First-principles data

[CCSD(T)//ωB97X-D3(BJ)] gaseous SiMe3I, name: iodotrimethylsilane (remark: not checked against measurements; the ion is at best metastable; a dipole-bound anion wouldn't show in this basis): adiabatic electron affinity (the anion is in loosely held pieces) = -0.16 eV
[CCSD(T)//ωB97X-D3(BJ)] gaseous CH2FCF3, name: 1,1,1,2-tetrafluoroethane (remark: not checked against measurements; the ion is at best metastable): adiabatic electron affinity (the anion is much stretched) = -0.66 eV, anion vertical detachment energy (the anion is much stretched) = 2.52 eV
[B2GP-PLYP-D3(BJ)//ωB97X-D3(BJ)] gaseous MgCp2, name: bis(cyclopentadienyl)magnesium (remark: not checked against measurements; the ion is at best metastable): adiabatic electron affinity = -0.33 eV, anion vertical detachment energy = 1.07 eV
[ωB97M-V//ωB97X-D3(BJ)] gaseous ZnEtPh, name: ethyl(phenyl)zinc (remark: not checked against measurements; the ion is at best metastable): adiabatic electron affinity = -0.26 eV, anion vertical detachment energy = 0.53 eV
[ωB97M-V//ωB97X-D3(BJ)] gaseous Mo(NCMe), name: (acetonitrile)molybdenum (remark: not checked against measurements; a ground state's spin is unsure): adiabatic electron affinity = 0.62 eV, anion vertical detachment energy = 0.65 eV
[B2GP-PLYP-D3(BJ)//ωB97X-D3(BJ)] gaseous Nb(NtBu)Cl2, name: (tert-butylimido)dichloroniobium (remark: not checked against measurements; a ground state's spin is unsure): adiabatic electron affinity = 1.48 eV, anion vertical detachment energy = 1.77 eV
[B2GP-PLYP-D3(BJ)//ωB97X-D3(BJ)] gaseous PMe2(SMe), name: (methanethiolato)dimethylphosphine (remark: not checked against measurements; the ion is at best metastable): adiabatic electron affinity = -0.52 eV, anion vertical detachment energy = 0.99 eV
[CCSD(T)//ωB97X-D3(BJ)] gaseous GeHMe2Cl, name: chlorodimethylgermane (remark: not checked against measurements; the ion is at best metastable; a dipole-bound anion wouldn't show in this basis): adiabatic electron affinity = -0.26 eV
[ωB97M-V//ωB97X-D3(BJ)] gaseous Pd, name: palladium atom (remark: not checked against measurements): adiabatic electron affinity = 0.20 eV
[ωB97M-V//ωB97X-D3(BJ)] gaseous CH3C(N)NC(CH3)3 (remark: not checked against measurements): adiabatic electron affinity = 1.92 eV
[PBE0-D3(BJ)//ωB97X-D3(BJ)] gaseous CuCl(NCMe), name: (acetonitrile)chlorocopper (remark: not checked against measurements): adiabatic electron affinity = 0.49 eV, anion vertical detachment energy = 1.58 eV
[ωB97M-V//ωB97X-D3(BJ)] gaseous Zr(MeCp)2(OMe), name: methoxobis(methylcyclopentadienyl)zirconium (remark: not checked against measurements; more diffuse functions might bind the anion more): adiabatic electron affinity = 0.08 eV, anion vertical detachment energy = 0.17 eV